Computed values

Task: estimate the r²SCAN result for a Ga atom (with a share of the trapped electrons; neighbours O at 1.91, 1.95 and 2.05 Å; nearest metal Zn at 2.39 Å; 2.9 Å from the defect) at interstitial H (charge -1; as a hydroxyl; nearest metals Ga at 2.4 Å, Ga at 2.6 Å, Ga at 2.9 Å, Zn at 3.0 Å and Ga at 3.1 Å) in gallium zinc oxide (amorphous, 2 Ga per 1 Zn) (remark: such values missed their lab check; a learned potential made the glass; metals trap two of the electrons).
Answer: ⁷¹Ga C_Q -28.5 MHz and quadrupolar asymmetry parameter η_Q 0.75

Task: estimate the HSE06 on r2SCAN geometries result for a Ga atom (bonded to 4 O; 3.50 Å from the defect) at interstitial H (charge -1; as H on metal; nearest metals Ga at 1.7 Å, Ga at 1.8 Å, Ga at 2.7 Å, Ga at 3.2 Å and Ga at 3.2 Å) in amorphous In-Ga oxide (In:Ga = 1:5) (remark: such values missed their lab check; a learned potential made the glass; usually not the lowest form at this charge).
Answer: ⁷¹Ga C_Q 18.4 MHz

Q: What does LAK on r2SCAN geometries give for a Ga atom (bonded to 4 O at 1.80 to 1.97 Å) in gallium zinc oxide (amorphous, 5 Ga per 1 Zn) (defect-free, quenched sample 7) (remark: such values missed their lab check; a learned potential made the glass)?
A: The ⁷¹Ga C_Q is 24.0 MHz.

Q: What does r²SCAN give for a Ga atom (bonded to 4 O; 3.89 Å from the defect) at an O vacancy (charge 0; the missing O was bonded to 1 In and 2 Ga; nearest metals Ga at 1.5 Å, In at 1.5 Å, Ga at 2.5 Å, Ga at 3.3 Å and In at 3.4 Å) in indium gallium oxide (amorphous, 1 In per 2 Ga) (remark: such values missed their lab check; a learned potential made the glass)?
A: The ⁷¹Ga C_Q is -13.8 MHz and the quadrupolar asymmetry parameter η_Q is 0.32.